DFT results

According to BLYP, Rh₂Ir₂Fe (Cm) (remark: not the ground state) has a net moment of 0.68 μB/atom.
At the r²SCAN level, PdPt₄Cr (Pmmm) shows a net moment of 0.35 μB/atom.
According to rVV10, AgNiC₄N₄ (Cmcm) has a net moment of 0.10 μB/atom.
At the GGA-PBEsol level, Pt₈CuCo (Cmmm) shows a net moment of 0.29 μB/atom.
According to r2SCAN+rVV10, MnBa₂TeO₆ (Fm3̄m) ((001) biaxial strain, ε = -1.5%) (remark: not the ground state) has a net moment of 0.50 μB/atom.
At the BLYP level, CuMnCa₃O₅ (Imm2) shows a net moment of 0.39 μB/atom.
According to LDA, CoNbTiSi₂ (I4̄m2) (under an applied pressure of 2.5 GPa) has a net moment of 0.28 μB/atom.
According to HSEsol, GaNi₂Pt (P4/mmm) has a net moment of 0.29 μB/atom.
According to HSE, CoCu₂Ba₂O₂S₂ (I4/mmm) (under an applied pressure of 6 GPa) has a net moment of 0.30 μB/atom.
At the r²SCAN level, V₃HfN₄ (Pmm2) (at the lattice parameters of HfNb₃N₄) (remark: doubtful) shows a net moment of 0.30 μB/atom.
According to SOGGA, Sr2LaFe3O9 (P-3m1) has a net moment of 0.64 μB/atom.
At the rVV10 level, molybdenum tribromide (MoBr₃) (C2/m) (at the lattice parameters of MoCl₃) shows a net moment of 0.00 μB/atom.
According to PBEsol+U, AgEuSeF (P4/nmm) (+3% [110] uniaxial strain, lateral dimensions fixed) has a net moment of 1.75 μB/atom.
Experimentally, unstrained NiMnO3 (ilmenite, R-3) has a saturation moment per atom of 0.14 μB (approximate, per formula unit). At the r²SCAN level, ilmenite-type NiMnO₃ (R3̄) ((0001) biaxial strain, ε = -2%) shows a net moment of 0.20 μB/atom.
According to optB88-vdW, Ni₃Pt₆Co₂Fe (C2/m) has a net moment of 0.95 μB/atom.
According to OFR2, NbCrBa₂SO₅ (I4mm) (remark: not the ground state) has a net moment of 0.30 μB/atom.